{"formula": "V6CrOs5", "sg": "Immm, No. 71", "xc": "r2SCAN", "E_form [eV per atom]": -0.3}